PBEsol ΔSCF on r2SCAN geometries predicts that an O atom (bonded to 2 Hf at 1.98 to 2.04 Å and 1 Ti at 2.22 Å; 2.2 Å into the amorphous HfO2 from the electrode's outer plane) in a stack of a-HfO2 between two TiN(001) contacts (remark: atoms' shifts narrowly missed their lab check; one small model of the interface; the stack has a lower, rebuilt form; the oxide's binding energies are probably too high) has an O 1s XPS peak position in binding energy (E_F = 0, calibrated to one measured peak) of 531.03 eV.